According to r²SCAN+DMFT at 600 K with a fixed double counting, HfMn3 (I4mm) (double counting: fixed, bands: r2scan, kelvin: 600, wavelength: 5000) has a paramagnetic gap from the DMFT optics calculation of 0.0 eV, a reflectance at a wavelength of 5000 nm from dynamical mean-field theory of 85 %, an α<sub>DMFT</sub>(λ = 5000 nm) of 30.6 per μm, a conductivity spectral weight from 0 to 0.5 eV in DMFT, normalised to its band-theory value of 111 %, a DMFT solar absorptance of a flat surface of 36 % and a DMFT luminous transmittance of a 10 nm thick metallic film of 23 %.